Calculated properties

Calculations on AuLiNa (Pnma) with r2SCAN, for the best-conducting or the mean polarisation yield an energy ħω_pl of the lowest plasma resonance (highest-conductivity or mean polarisation) of 2.94 eV.

Calculations on Rh2HfCa (Fm-3m) with r2SCAN, for the best-conducting or the mean polarisation (remark: above a zero of ε1 at 2.55 eV that is too damped to count) yield an energy ħω_pl of the lowest plasma resonance (highest-conductivity or mean polarisation) of 11.12 eV.

Calculations on Y2CaC6 (I4/mmm) (wavelength: 532, thickness: 10) with PBEsol, for the best-conducting or the mean polarisation yield an energy ħω_pl of the lowest plasma resonance (highest-conductivity or mean polarisation) of 2.38 eV.

With PBEsol, for the best-conducting or the mean polarisation, we obtain for Tl4CdCa (Cmmm) (wavelength: 300, thickness: 10) an energy ħω_pl of the lowest plasma resonance (highest-conductivity or mean polarisation) of 9.47 eV.

Calculations on AgCa2Si3 (Fmmm) with r2SCAN, for the best-conducting or the mean polarisation yield an energy ħω_pl of the lowest plasma resonance (highest-conductivity or mean polarisation) of 13.56 eV.

With r2SCAN, for the best-conducting or the mean polarisation, we obtain for ordered AuGa0.5Al1.5 (Pn-3m) an energy ħω_pl of the lowest plasma resonance (highest-conductivity or mean polarisation) of 2.11 eV.

Calculations on YTe2S (Cmcm) with r2SCAN+rVV10, for the best-conducting or the mean polarisation yield an energy ħω_pl of the lowest plasma resonance (highest-conductivity or mean polarisation) of 17.17 eV.

With r2SCAN, for the best-conducting or the mean polarisation, we obtain for ordered InTe0.5Se0.5 (R-3m) an energy ħω_pl of the lowest plasma resonance (highest-conductivity or mean polarisation) of 1.69 eV.

With PBEsol, for the best-conducting or the mean polarisation, we obtain for LiCaCd (Imm2) (wavelength: 633, thickness: 10) an energy ħω_pl of the lowest plasma resonance (highest-conductivity or mean polarisation) of 8.20 eV.

With r2SCAN, for the best-conducting or the mean polarisation, we obtain for Pt3NiSc4 (Im-3m) an energy ħω_pl of the lowest plasma resonance (highest-conductivity or mean polarisation) of 12.60 eV.

With r2SCAN, for the best-conducting or the mean polarisation, we obtain for In3Li2 (P4/mmm) an energy ħω_pl of the lowest plasma resonance (highest-conductivity or mean polarisation) of 11.47 eV.

With PBEsol, for the best-conducting or the mean polarisation, we obtain for Sn2Pd2Ba (P4/nmm) (wavelength: 532, thickness: 10) an energy ħω_pl of the lowest plasma resonance (highest-conductivity or mean polarisation) of 11.06 eV.

With r2SCAN, for the best-conducting or the mean polarisation, we obtain for Lu4S5 (I4/m) an energy ħω_pl of the lowest plasma resonance (highest-conductivity or mean polarisation) of 2.06 eV.

Calculations on Au3Cs (P6/mmm) with r2SCAN, for the best-conducting or the mean polarisation yield an energy ħω_pl of the lowest plasma resonance (highest-conductivity or mean polarisation) of 1.20 eV.

With r2SCAN, for the best-conducting or the mean polarisation, we obtain for InPd2Mg (Fm-3m) (remark: above a zero of ε1 at 2.78 eV that is too damped to count) an energy ħω_pl of the lowest plasma resonance (highest-conductivity or mean polarisation) of 11.99 eV.

With r2SCAN, for the best-conducting or the mean polarisation, we obtain for Chevrel phase Mo6CdS8 (remark: above a zero of ε1 at 0.67 eV that is too damped to count) an energy ħω_pl of the lowest plasma resonance (highest-conductivity or mean polarisation) of 22.00 eV.